Crystal  Space group  System  Theory  Result
In2Ga2S5Se  C2  -4.5% uniaxial strain along [100], other dimensions held  MVS  calculated min. direct gap 1.806 eV
Y2ZnIn  Fm-3m  (110) biaxial strain, ε = +0.5%  DFT-LDA  electronic DOS in a window of about ±0.2 eV centered on the Fermi energy 0.769 states/eV per atom; ⟨vF⟩ 3.088 10⁵ m/s